First-principles data

According to HSE06@PBE, a (110) slab of HfZrO4 (hafnium zirconate) (#88) (7.1 Å slab) has an ionization energy of 7.00 eV.

According to DFT-PBE, a (0001) slab of t-tellurium (5.9 Å slab) has an ionization energy of 5.57 eV. In the lab, Te (P3121) shows an ionisation energy of 4.9 eV (photoemission threshold).